DFT results

clean Al(111) surface after addition of 3.6 F/nm², recoil ejection of AlF from the surface, single trajectory, E$_{recoil}$ = 5.645 eV, AlF kicked collectively along the outward normal, 3 Al–Al + 2 Al–F bonds to the surface, Al depth 1.57 Å below the top atom, cell area 0.83 nm², 0 K
functional: r2SCAN molecular dynamics
AlF height at 223.54 fs relative to its initial position: 3.52 Å